Q: What does r2SCAN+rVV10 give for a 2-atom tin cluster supported on β-Si3N4(10-10) bearing 4.5 NH2 and 4.5 NH per square nanometre (lowest form found, unreacted with the surface) (remark: this method missed its lab check; may include a change of the surface itself)?
A: The per-atom dissociation energy of the supported cluster into isolated adatoms is 0.65 eV, the binding energy of one atom to the rest of the adsorbed cluster, relative to an isolated adatom (positive if bound) is 1.31 eV and the binding energy per atom relative to free atoms (positive = bound) is 2.09 eV.